Computed values

formula & case & theory & remark & result \\
\hline
interstitial oxygen in amorphous indium zinc oxide (In:Zn = 1:1) & averaged across sites & HSE06 & a learned potential made the glass; not checked against measurements; it may sooner change its charge at most sites; a lower hop is often missed & lowest single-hop barrier (charge 0, the O-O bond passes to another pair of O) 1.55 eV \\
interstitial O in amorphous In-Zn oxide (In:Zn = 5:1) & mean over 3 sites with 3 In around the defect's anion & HSE06 & a learned potential made the glass; not checked against measurements; it may sooner change its charge at most sites; a lower hop is often missed & lowest single-hop barrier (charge -2, the spare oxide ion moves on) 0.85 eV \\
O vacancy in amorphous In–Al–O with a cation ratio In:Al of 2:1 & averaged across sites & DD-PBE0 & a learned potential made the glass; not checked against measurements & lowest single-hop vacancy migration barrier, charge +2 0.60 eV \\
interstitial hydrogen in amorphous indium tin oxide (In:Sn = 5:1) & averaged across sites & HISS & a learned potential made the glass; not checked against measurements; in r2SCAN it would probably ionise first at most sites; a larger cell would probably lower r2SCAN's barrier at some sites & lowest E$_{m}$ for one H jump from metal to metal, charge -1 0.94 eV \\
an interstitial N2 molecule in amorphous In-Ga-Zn oxide (In:Ga:Zn = 2:1:2) & mean over sites beside voids & HSE06 (relaxed in HSE06) & a learned potential made the glass; not checked against measurements; a lower hop is often missed; one hop doesn't show how mobile it is & lowest single-hop diffusion barrier for N$_{2}$ (q = 0) 1.36 eV \\
interstitial hydrogen in amorphous indium germanium oxide (In:Ge = 5:1) & averaged across sites & DD-PBE0 & a learned potential made the glass; not checked against measurements & smallest single-jump barrier for the proton to move to another O, charge +1 0.70 eV \\
molecular N$_{2}$ interstitial defect in a-InGaZnO$_{4}$ cooled at a rate of 270 K ps⁻¹ & averaged over sites neighbouring voids & HSE06 & a learned potential made the glass; not checked against measurements; a lower hop is often missed; one hop doesn't show how mobile it is & lowest single-hop diffusion barrier for N$_{2}$ (q = 0) 1.94 eV \\
interstitial hydrogen in amorphous aluminum tin zinc oxide (Al:Sn:Zn = 1:2:4) & average of 3 sites where the hydroxyl oxygen has 2 Sn and 1 Zn neighbors & HSE06 & a learned potential made the glass; not checked against measurements & smallest single-jump barrier for the proton to move to another O, charge +1 0.53 eV \\
interstitial hydrogen in amorphous indium zinc oxide (In:Zn = 1:5) & average over 10 sites with 2 Zn around the site & HSE06 & a learned potential made the glass; not checked against measurements; in r2SCAN it would probably ionise first at some sites; a larger cell would probably lower r2SCAN's barrier at some sites & lowest E$_{m}$ for one H jump from metal to metal, charge -1 0.90 eV \\
N$_{2}$_i molecule in a-In-Ga-Zn-O at an In:Ga:Zn atomic ratio of 1:4:1 & averaged over sites neighbouring voids & HISS & a learned potential made the glass; not checked against measurements; a lower hop is often missed; one hop doesn't show how mobile it is; the sites that gave a value needn't be typical & lowest single-hop diffusion barrier for N$_{2}$ (q = 0) 1.99 eV \\